Computed values

compound & space group & method & c$_{v}$ at 298 K [J g⁻¹ K⁻¹] \\
\hline
cubic Ge3 O12 Sb4 & #220 & r²SCAN & 0.404 \\
RbCeS2 & R-3m & r2SCAN+rVV10 & 0.328 \\
hexagonal Ga1 Gd3 Mn1 S7 & #173 & r²SCAN & 0.335 \\
rhombohedral Bi1 I6 In1 K2 & #146 & r2SCAN+rVV10 & 0.212 \\
AgAu2F12 & P-1 & r2SCAN+rVV10 & 0.419 \\
CaAg2Se2 & P-3m1 & r²SCAN & 0.293 \\
orthorhombic Fe2 K1 S3 & #63 & r²SCAN & 0.549 \\
monoclinic ferric orthophosphate & - & r2SCAN+U & 0.650 \\
monoclinic Ag1 C2 O6 Sc1 & #15 & r²SCAN & 0.583 \\
Ba3B2S6 & C2/c & r2SCAN+rVV10 & 0.369 \\
trigonal Cs2 F6 Ga1 Li1 & #164 & r²SCAN & 0.475 \\
rhombohedral B2 O6 Sr1 Ti1 & #148 & r²SCAN & 0.630 \\
orthorhombic Al1 K2 Na1 P2 & #72 & r2SCAN+rVV10 & 0.723 \\
monoclinic dibarium silicate (Ba$_{2}$SiO$_{4}$) & #11 & r²SCAN & 0.363 \\
monoclinic sodium tetrahydroxoborate (NaB(OH)$_{4}$) & #14 & r2SCAN+rVV10 & 1.19 \\
triclinic CuC$_{6}$H$_{8}$O$_{4}$·2H$_{2}$O & #2 & r2SCAN+rVV10 & 0.984 \\
Ruddlesden-Popper K$_{3}$Ni$_{2}$F$_{7}$ & - & r2SCAN+U & 0.725 \\
Suzuki phase Na$_{6}$MnCl$_{8}$ & - & r2SCAN+U & 0.748 \\
VOF & P21 & r2SCAN+U & 0.673 \\
CaNi(CO3)2 & R-3 & r2SCAN+U & 0.708 \\
stannite CoCu$_{2}$SiS$_{4}$ & - & r²SCAN & 0.509 \\
monoclinic Ag1 F6 Ni1 Zn1 & #15 & r2SCAN+U & 0.562 \\
orthorhombic Ca1 Mn1 O1 S1 & #36 & r²SCAN & 0.607 \\
monoclinic Mo2 O16 P4 Sr1 & #14 & r2SCAN+U & 0.564 \\